Simulation summary

Calculations on HfTa4CN3 (Cm) with DFT-r2SCAN yield a mean interatomic distance between nitrogen and its 6 nearest neighbouring atoms of 2.223 angstrom and a mean interatomic distance between carbon and its 6 nearest neighbouring atoms of 2.189 angstrom. With DFT-PBEsol, we obtain for As on the Te site (site 2 of 4) in Sn2Pb3SeTe4 (Cm) (substituted fraction x = 1/12) a ΔE_sub of 0.99 eV. Calculations on the (001) surface of Ru3Rh2CoAl6 (Immm) (12.5 Å film) with MACE-MPA-0 (machine-learned potential) yield a surface energy per unit area of 2.18 J/m^2. Calculations on the RhCoAs2 (0 1 0) surface (P21/m) (3.5 Å thick film) with PET-OMat-S (machine-learned potential) yield a surface energy per unit area of 0.43 J/m^2.